Calculated properties

Q: What does LDA on r²SCAN+rVV10 geometries give for a free-standing brookite TiO<sub>2</sub> nanosheet with (001) faces and 4 cation layers (Miller indices referred to a 9.2 × 5.4 × 5.1 Å cell, clean surface) (remark: not checked against measurements; these methods wrongly put other TiO2 phases below rutile)?
A: The energy relative to the bulk rutile (P42/mnm) phase is 487.8 meV per cation and the energy of the crystal that it was cut from relative to the bulk rutile (P42/mnm) phase is -31.7 meV per cation.